DFT results

Q: What does GGA-PBEsol give for cesium manganese chloride (space group R-3m) (+3% uniaxial strain along [1-100]) (remark: not the ground state; doubtful)?
A: The hole conductivity effective mass (directional harmonic mean) is 1.338 m0.

Task: estimate the GGA-PBE result for cubic ZrO2 (space group Fm-3m).
Answer: CBM effective mass 0.83 m0

Q: What does WC give for VTaN2 (space group P4/mmm)?
A: The mean density of states in a window of roughly ±0.2 eV centred on E_F is 0.688 states/eV per atom, the average band velocity magnitude at E_F is 5.065 10⁵ m/s, the spin polarization ratio near the Fermi energy is 24.05 % and the maximum local spin moment is 0.694 μB.

Q: What does PBE+D3(BJ) give for AlInMgO4 (space group R3m)?
A: The atomic volume is 11 Å³ per atom.

Task: estimate the PW91 result for Nb4CP3 (space group Pmmm).
Answer: mean density of states in a window of roughly ±0.2 eV centred on E_F 0.576 states/eV per atom

Q: What does r2SCAN+D3(BJ) give for a sheet of Sb2SSeI2 (+1.5% biaxial strain in its plane)?
A: The ionization potential is 6.3 eV.

Q: What does TPSS give for NbTaSc2O8 (space group P2) (+1.2% uniaxial strain along [100])?
A: The CBM effective mass is 1.98 m0.

Q: What does r²SCAN give for ZrSnO3 (space group R3m) (+0.5% biaxial strain in the (0001) plane)?
A: The static ε_r is 23.

Task: estimate the PET-MAD-S 1.6+D3(BJ) (machine-learned potential) result for NbTaN2 (space group Imm2).
Answer: formation enthalpy -1.4 eV per atom

Task: estimate the LDA result for Li2K2AsBr (space group R3m) (at 0.5 GPa).
Answer: atomic volume 30 Å³ per atom

Q: What does RPBE+D3 give for GaLuO3 (space group P3m1) (-1.2% biaxial strain in the (0001) plane)?
A: The theoretical direct gap E_g,dir is 0.880 eV.

Q: What does GGA-PBE give for Zn6VNb (space group P4/mmm) (+1.5% biaxial strain in the (001) plane)?
A: The ε_zz (z normal to the (001) plane) is -1.442 %.